low-density a-InGaZnO₄ (ρ = 4.75 g/cm³), O atom (bonded to 2 Ga and 2 Zn; to 1 Ga and 2 Zn without the defect; 2.94 Å from the defect) at an O vacancy holding two H (charge 0; as two H on metals; the missing O was bonded to 2 In and 1 Ga; nearest metals Ga at 1.7 Å, In at 2.0 Å, In at 2.4 Å, Ga at 3.3 Å and Zn at 3.8 Å) by DFT-r2SCAN (remark: such values missed their lab check; a learned potential made the glass; the sign means little, as η is near 1) => quadrupole coupling C_Q of ¹⁷O 2.93 MHz, field-gradient asymmetry η 0.99